MgZn<sub>3</sub>Se<sub>4</sub> (P-43m, No. 215), Mo<sub>Mg</sub>, atomically ordered alloy; r²SCAN; Bader charge of the Mo atom (defect charge +2) 1.30 e; Bader charge of the Mo atom (defect charge +1) 1.19 e; Bader charge of the Mo atom (defect charge 0) 0.99 e; Bader charge of the Mo atom (defect charge -1) 0.68 e